Computed values

## ScZr4Ti3Fe16 intermetallic (P-43m)
r2SCAN results
volume: 14.3 Å³/atom

## palladium silicide PdSi6 (Pmm2)
r2SCAN results
formation energy: -0.11 eV/atom

## spinel zinc indate
r2SCAN results
bulk modulus: 157 GPa

## Na(H2S)(SeH) (C2/m), (021) surface
r2SCAN+rVV10 results
remark: perhaps lowered by a distortion
surface energy: 0.11 J/m2

## manganese iron scandium oxide MnFeSc2O6 (Cm)
r2SCAN+U results
remark: the magnetic order is undecided
largest atomic moment: 3.86 μB
magnetisation: 0.25 T
lead of parallel spins over the best other order: -150 meV per magnetic atom

## nickel iron ruthenium oxide Ni2FeRuO6 (R3)
r2SCAN+U results
shear modulus: 83 GPa
Young's modulus: 219 GPa

## MnZrF8 (Cmmm)
r2SCAN results
bulk modulus: 59 GPa

## ScPdB (Cmcm)
r2SCAN results
energy above competing phases: 79 meV/atom
states at Fermi level: 0.44 per eV per atom

## sodium magnesium scandium telluride NaMgScTe3 (R3m)
r2SCAN results
density: 4.31 g/cm³
energy above competing phases: 23 meV/atom
cohesive energy: 3.54 eV/atom

## LuCuMn2O4 (P-3m1)
r2SCAN+U results
largest atomic moment: 4.00 μB
magnetisation: 0.00 T
lead of parallel spins over the best other order: -83 meV per magnetic atom

## nickel cobalt molybdenum oxide Ni2CoMoO6 (Pna21)
r2SCAN+U results
formation energy: -1.52 eV/atom

## strontium titanium nitride SrTiN2 (P21/c)
r2SCAN results
formation energy: -1.44 eV/atom

## zinc molybdenum oxide Zn3MoO5 (Cmc21)
r2SCAN results
volume: 11.4 Å³/atom

## LiZrPtAl intermetallic (F-43m)
r2SCAN results
volume: 15.9 Å³/atom

## CuCo3O4 (P21/m)
r2SCAN+U results
density: 6.45 g/cm³
energy above competing phases: 45 meV/atom

## GeSbBr8 (P-1)
r2SCAN+rVV10 results
density: 3.97 g/cm³
energy above competing phases: 28 meV/atom
cohesive energy: 2.44 eV/atom